[r2SCAN] SnK2As2S6 [P-3]: electron effective mass for density of states calculations = 0.59 m_e, minimum directional electron effective mass = 0.48 m_e, maximum directional electron effective mass = 1.06 m_e, CB to CB+1 separation ΔE at the CBM k-point = 1.56 eV, hole DOS mass = 6.28 m_e, m_h* along the lightest direction = 1.45 m_e
[r2SCAN+rVV10] MgS [P6_3/mmc]: electron effective mass for density of states calculations = 0.37 m_e, minimum directional electron effective mass = 0.31 m_e, maximum directional electron effective mass = 0.37 m_e, CB to CB+1 separation ΔE at the CBM k-point = 0.03 eV, hole DOS mass = 0.65 m_e, m_h* along the lightest direction = 0.33 m_e
[r2SCAN+rVV10] In2NaCl3 [Cmmm]: electron effective mass for density of states calculations = 0.81 m_e, minimum directional electron effective mass = 0.20 m_e, maximum directional electron effective mass = 1.55 m_e, CB to CB+1 separation ΔE at the CBM k-point = 1.76 eV, hole DOS mass = 0.24 m_e, m_h* along the lightest direction = 0.18 m_e
[r2SCAN+rVV10] InOCl [Pmmn]: electron effective mass for density of states calculations = 0.35 m_e, minimum directional electron effective mass = 0.30 m_e, maximum directional electron effective mass = 0.43 m_e, CB to CB+1 separation ΔE at the CBM k-point = 2.74 eV, hole DOS mass = 6.15 m_e, m_h* along the lightest direction = 0.74 m_e